Simulation summary

HSE gives VAg (P4/nmm, no. 129) (on the lattice of TiAg) a net magnetic moment μ of 0.61 μB/atom.